Ga vacancy near the interface of a SiO2 layer on a GaN(1-100) substrate, 3.4 Å into the GaN from interface 2, site bonded to 4 N
functional: HISS
remark: one site in one model; shallow levels aren't counted; the defect moves or rebonds away from this site; a broken-symmetry spin state
most stable defect charge state with the Fermi energy at the valence-band maximum of GaN: 4 e
charge state with the lowest formation energy for E_F at the CBM of GaN: -3 e

nitrogen vacancy with an added hydrogen atom near the interface of Al2O3 deposited on GaN(0001), 6.2 Å from the Al2O3/N-face GaN(000-1) interface (interface 2), on the GaN side
functional: r²SCAN
remark: one site in one model; shallow levels aren't counted; the passivant doesn't stay bonded at the defect
most stable defect charge state with the Fermi energy at the valence-band maximum of GaN: 2 e
charge state with the lowest formation energy for E_F at the CBM of GaN: 0.00 e

an N vacancy with added H near the interface of Si3N4 on the polar faces of GaN, 5.1 Å into the amorphous Si3N4 from interface 1, the Ga face, (0001), of GaN against Si3N4
functional: TASK
remark: one site in one model; shallow levels aren't counted; the passivant doesn't stay bonded at the defect; includes a wider rearrangement of the stack; its rebonding leaves an atom further out short of a bond; its depth differs with its charge
most stable defect charge state with the Fermi energy at the valence-band maximum of GaN: 2 e
charge state with the lowest formation energy for E_F at the CBM of GaN: 0.00 e